Simulation summary

Calculations on an O atom (bonded to 1 In, 1 Ga and 2 Zn; 3.56 Å from the defect) at interstitial H (charge -1; as a hydroxyl; nearest metals Ga at 2.4 Å, Zn at 2.6 Å, Zn at 2.8 Å, In at 2.9 Å and Ga at 3.0 Å) in amorphous mixed oxide of indium, gallium and zinc in the atomic proportions 4:2:3 with r2SCAN (remark: not checked against measurements; a learned potential made the glass; metals trap two of the electrons, and in HSE06 such forms are almost never as stable as charge +1; without the cell's charged background, about 0.2 eV higher per unit of positive charge; with the core hole its sign may differ) yield an O 1s binding energy shift in the initial-state approximation, relative to the O mean in the pristine film of 0.07 eV and an initial-state O 1s core-level binding energy shift relative to the same atom in the defect-free structure of -0.39 eV.

Calculations on Mo thermal ALD process Mo(CO)6/CH3CH2I/H2 on Mo(110) (doses: 10 Pa for 2 s then 100 Pa for 10 s then 100 Pa for 10 s, with 5 s purges) with a mean-field microkinetic model on r2SCAN+rVV10//rev-vdW-DF2 (worse than guessing on published processes) (remark: this model missed its lab check; the model has no sink for the precursor's carbon, so any that stays limits growth; saturation is unsure, as dense layers rebuild the surface; unlimited, CVD-like growth from an endless supply of gas, with solid C favoured; the precursor alone deposits more if its residues can form a compound) yield a net Mo gain per ALD cycle at a substrate temperature of 400 °C of 20000 atoms/nm².

Calculations on NaTaO3 with the perovskite structure (stress-free Pnma structure, pseudocubic axes a ≤ b ≤ c, single domain, 0 K, constant strain) with r2SCAN+rVV10 with PBEsol's Born charges and ε∞ (remark: this method missed its lab check; the soft mode is very sensitive to the pseudopotentials) yield a smallest eigenvalue of the static dielectric tensor of 113, a median eigenvalue of the static permittivity tensor εs of 125 and a static dielectric constant εs (largest principal component) of 144.

Calculations on the gas-phase dissociation IrMeCl⁺ → IrCl⁺ + CH3 with ωB97M-V//ωB97X-D3(BJ) (remark: not checked against measurements) yield a ΔE of dissociation at 0 K of 2.99 eV.

With r2SCAN, we obtain for the tetragonal polymorph of ZrO2 (P42/nmc) with 6.25% of its cation sites taken by La and 3.12% by Mo (zero pressure, one Zr29La2MoO64 SQS) (remark: not checked against measurements) a calculated band gap (counting any defect levels) of 2.80 eV.

Calculations on substitutional fluorine on the sulfur site in 2H-WS2 with HSE06 yield a minimum F–W interatomic distance in charge state 0 of 2.14 Å and a fluorine displacement from the lattice site in the 0 charge state of 0.40 Å.

Calculations on the reaction O-H* + MoO2Cl2 → O-MoO2Cl* + HCl at a full inhibitor layer of (dimethylamino)trimethylsilane (bound by SiMe3(NMe2) + H* → SiC3H9* + C2H7N; 3.4 per nm²), less one molecule per cell, on a-TiO2 (4.1 OH/nm²) (1.46 nm² periodic slab model) with r2SCAN+rVV10 (remark: one patch of a glass that a learned potential made) yield a Bader partial charge on the reacting H atom in the transition-state structure of 0.53 e, a Bader partial charge on the reacting Mo atom in the transition-state structure of 2.60 e and a Bader partial charge on the reacting Cl atom in the transition-state structure of -0.61 e.

Calculations on B on C's site next to interstitial O in 4H-SiC (P63mc) (4H polytype, charge -1, on the C site with 4 Si at 1.89 Å, atom: O with 1 B at 1.43 Å and 2 Si at 1.58 to 2.09 Å, part of the defect) with r2SCAN yield a ground-state q_Bader(O) of -1.66 e.

Calculations on Ge-doped monoclinic ZrO2 (P21/c) with 12.5% of cation sites substituted (zero pressure, one Zr28Ge4O64 SQS) with PBEsol (remark: not checked against measurements; the monoclinic phase is strongly distorted) yield a calculated band gap (counting any defect levels) of 3.28 eV.

With HSE06-D3(BJ)//r2SCAN+rVV10, we obtain for the etch step (*Si)3SiH + H2(g) → (*Si)2SiH2 + *SiH (H2 breaking the Si-Si back bond) on Si(111):H with one H per top Si (in-plane supercell area: 1.15 nm2) (remark: not checked against measurements) an energy of adsorption before the reaction step (negative if bound) of -0.04 eV and a reaction energy relative to the separated reactants of 0.81 eV.

Calculations on the gas-phase reaction Co(MeCp)(cod) → Co(MeCp) + cod (cod: 1,5-cyclooctadiene) with a collision-limit estimate on ωB97M-V//PBE0-D3(BJ) (remark: not checked against measurements; unsure, as CCSD(T) disagrees) yield a log10 of the upper-bound first-order rate constant (s⁻¹) in the high-pressure limit at 200 °C of -4.9, a log10 of the upper-bound first-order rate constant (s⁻¹) in the high-pressure limit at 300 °C of -0.3 and a log10 of the upper-bound first-order rate constant (s⁻¹) in the high-pressure limit at 400 °C of 2.9.

Calculations on parkerite-type Ni3Bi2Se2 (structure relaxed with r2SCAN, axes chosen so that a > b > c) with LAK + Boltzmann transport with a constant mean free path (remark: not checked against measurements) yield an orbital contribution to the transverse MR ratio (3-axis avg., B·λ = 100 T·nm) of 1.4 %, an orbital contribution to the transverse MR ratio (3-axis avg., B·λ = 1000 T·nm) of 41 %, a longitudinal orbital magnetoresistance Δρ/ρ at Bℓ = 100 T nm, averaged over three axes of 0.74 % and a longitudinal orbital magnetoresistance Δρ/ρ at Bℓ = 1000 T nm, averaged over three axes of 18 %.

Calculations on the reaction O-H* + RuCp2 → O-Ru(C5H5)* + CpH (RuCp2 = bis(cyclopentadienyl)ruthenium) at a full inhibitor layer of butylphosphonic acid (bound by BuPO3H2 + OH* → PC4H10O3* + H2O; 3.4 per nm²) on a-SiO2 (4.1 OH/nm²) (1.45 nm² periodic slab, gas held at 10 Pa) with transition-state theory on rev-vdW-DF2//r2SCAN+rVV10 (remark: not checked against measurements; a structure isn't fully relaxed; from a constrained structure, not a true saddle; one patch of a glass that a learned potential made; the slab has a lower form; with estimated vibrations) yield a decadic logarithm of the rate coefficient in s⁻¹ for reaction out of the adsorbed state at 250 °C of -54.3.

With r2SCAN, we obtain for interstitial H next to interstitial O in cubic Y2O3 (Ia-3) (charge -1) a Bader charge on a single Y atom at 2.8 Å from the defect centre of 2.23 e, an average net Bader charge of 2 oxygen atoms at a distance of 2.9 Å from the defect centre of -1.44 e, a Bader charge on a single O atom at 3.2 Å from the defect centre of -1.45 e, an average net Bader charge of 2 oxygen atoms at a distance of 3.5 Å from the defect centre of -1.47 e, a Bader charge on a single O atom at 3.6 Å from the defect centre of -1.47 e and a Bader charge on a single Y atom at 3.8 Å from the defect centre of 2.21 e.

With HSE06 on r2SCAN geometries, we obtain for an O atom (bonded to 4 In; 3.84 Å from the defect) at interstitial H (charge +1; as a hydroxyl; nearest metals Zn at 2.3 Å, In at 2.6 Å, Ga at 2.7 Å, In at 2.7 Å and In at 2.9 Å) in amorphous mixed oxide of indium, gallium and zinc in the atomic proportions 4:1:1 (remark: such values missed their lab check; a learned potential made the glass; includes a lasting rearrangement of the glass) a ¹⁷O quadrupole coupling constant (C_Q) of -1.31 MHz.

With r2SCAN, we obtain for an O atom (bonded to 2 In and 2 Zn; 3.42 Å from the defect) at interstitial H (charge +1; as a hydroxyl; nearest metals Zn at 2.2 Å, Zn at 2.4 Å, Zn at 2.5 Å, In at 2.6 Å and In at 2.7 Å) in amorphous InZnO_x (In/Zn = 1/1) (remark: not checked against measurements; a learned potential made the glass; includes a lasting rearrangement of the glass; without the cell's charged background, about 0.2 eV higher per unit of positive charge; with the core hole its sign may differ) an O 1s binding energy shift in the initial-state approximation, relative to the O mean in the pristine film of 0.28 eV and an initial-state O 1s core-level binding energy shift relative to the same atom in the defect-free structure of 0.21 eV.